When CuBe2GaS4 (space group I-42m) (temperature: 300) is calculated with Boltzmann equation in the hybrid HSE06, the average lattice thermal conductivity at 300 K from the Boltzmann transport equation (HSE06) is 19.49 W m⁻¹ K⁻¹, the HSE06-BTE phonon thermal conductivity at 300 K, minimised over all directions is 17.08 W m⁻¹ K⁻¹, the highest-to-lowest directional ratio of lattice thermal conductivity κ$_l$ at 300 K obtained by solving the BTE with HSE06 is 1.21, the avg. phonon linewidth/frequency (300 K, BTE, HSE06) is 0.77 % and the off-diagonal share of the lattice thermal conductivity at 300 K in an HSE06 BTE calculation is 0.67 %.

We ran Boltzmann equation in the hybrid HSE06 on β-gallium oxyhydroxide (space group Pmn2$_1$) (temperature: 300) and found that its average lattice thermal conductivity at 300 K from the Boltzmann transport equation (HSE06) is 10.91 W m⁻¹ K⁻¹, its HSE06-BTE phonon thermal conductivity at 300 K, minimised over all directions is 8.42 W m⁻¹ K⁻¹, its highest-to-lowest directional ratio of lattice thermal conductivity κ$_l$ at 300 K obtained by solving the BTE with HSE06 is 1.86, its avg. phonon linewidth/frequency (300 K, BTE, HSE06) is 1.90 % and its off-diagonal share of the lattice thermal conductivity at 300 K in an HSE06 BTE calculation is 2.18 %.

We ran Boltzmann equation in the hybrid HSE06 on cubic perovskite RbUO$_3$ (temperature: 300) (remark: without scattering by spins) and found that its average lattice thermal conductivity at 300 K from the Boltzmann transport equation (HSE06) is 5.88 W m⁻¹ K⁻¹, its HSE06-BTE phonon thermal conductivity at 300 K, minimised over all directions is 5.88 W m⁻¹ K⁻¹ and its highest-to-lowest directional ratio of lattice thermal conductivity κ$_l$ at 300 K obtained by solving the BTE with HSE06 is 1.00.

We ran Boltzmann equation in the hybrid HSE06 on AgCu$_2$PS$_4$ (space group Pmn2$_1$) (temperature: 300) and found that its average lattice thermal conductivity at 300 K from the Boltzmann transport equation (HSE06) is 1.14 W m⁻¹ K⁻¹, its HSE06-BTE phonon thermal conductivity at 300 K, minimised over all directions is 1.07 W m⁻¹ K⁻¹, its highest-to-lowest directional ratio of lattice thermal conductivity κ$_l$ at 300 K obtained by solving the BTE with HSE06 is 1.10 and its avg. phonon linewidth/frequency (300 K, BTE, HSE06) is 5.45 %.

When AgAl$_5$S$_8$ (space group F-43m) (temperature: 300) is calculated with Boltzmann equation in the hybrid HSE06, the average lattice thermal conductivity at 300 K from the Boltzmann transport equation (HSE06) is 3.23 W m⁻¹ K⁻¹, the HSE06-BTE phonon thermal conductivity at 300 K, minimised over all directions is 3.23 W m⁻¹ K⁻¹, the highest-to-lowest directional ratio of lattice thermal conductivity κ$_l$ at 300 K obtained by solving the BTE with HSE06 is 1.00 and the avg. phonon linewidth/frequency (300 K, BTE, HSE06) is 2.22 %.

When antiperovskite Li3OBr (space group Pm-3m) (temperature: 300) is calculated with Boltzmann equation in the hybrid HSE06, the average lattice thermal conductivity at 300 K from the Boltzmann transport equation (HSE06) is 5.17 W m⁻¹ K⁻¹, the HSE06-BTE phonon thermal conductivity at 300 K, minimised over all directions is 5.17 W m⁻¹ K⁻¹, the highest-to-lowest directional ratio of lattice thermal conductivity κ$_l$ at 300 K obtained by solving the BTE with HSE06 is 1.00, the avg. phonon linewidth/frequency (300 K, BTE, HSE06) is 4.29 % and the off-diagonal share of the lattice thermal conductivity at 300 K in an HSE06 BTE calculation is 7.60 %.

We ran Boltzmann equation in the hybrid HSE06 on B8 magnesium telluride (temperature: 300) and found that its average lattice thermal conductivity at 300 K from the Boltzmann transport equation (HSE06) is 2.54 W m⁻¹ K⁻¹, its HSE06-BTE phonon thermal conductivity at 300 K, minimised over all directions is 2.17 W m⁻¹ K⁻¹, its highest-to-lowest directional ratio of lattice thermal conductivity κ$_l$ at 300 K obtained by solving the BTE with HSE06 is 1.51, its avg. phonon linewidth/frequency (300 K, BTE, HSE06) is 5.41 % and its off-diagonal share of the lattice thermal conductivity at 300 K in an HSE06 BTE calculation is 5.52 %.

We ran Boltzmann equation in the hybrid HSE06 on rock-salt magnesium selenide (space group Fm-3m) (temperature: 300) and found that its average lattice thermal conductivity at 300 K from the Boltzmann transport equation (HSE06) is 9.49 W m⁻¹ K⁻¹, its HSE06-BTE phonon thermal conductivity at 300 K, minimised over all directions is 9.49 W m⁻¹ K⁻¹, its highest-to-lowest directional ratio of lattice thermal conductivity κ$_l$ at 300 K obtained by solving the BTE with HSE06 is 1.00, its avg. phonon linewidth/frequency (300 K, BTE, HSE06) is 3.59 % and its off-diagonal share of the lattice thermal conductivity at 300 K in an HSE06 BTE calculation is 1.26 %.